We ran DFT-HSE06 on tetragonal MgMnP [P4/nmm] (remark: doubtful) and found that its energy of formation is -0.50 eV/atom.
We ran PBEsol+D3 on cubic Sr₆SnS₈ [Fm3̄m] (remark: doubtful: it includes the strain energy of another functional's geometry) and found that its energy of formation is -2.02 eV/atom.